Computed values

According to DD-PBE0, interstitial O in amorphous In-Zn oxide (In:Zn = 2:1) (at a site where it rests at charge 0 as a peroxide ion, with O bonded to In at 2.07 Å, In at 2.37 Å, and O bonded to Zn at 2.02 Å, In at 2.26 Å, In at 2.28 Å) (remark: a learned potential made the glass; not checked against measurements, and a related check on crystals missed; a single hole may be bound too weakly; one site in one model; includes a lasting rearrangement of the glass) has a trap depth Ec − Et (-/0) of 0.67 eV, a trap depth Ec − Et (2-/-) of 1.52 eV, a trap level Et − Ev (-/0) of 1.85 eV and a trap level Et − Ev (2-/-) of 1.00 eV.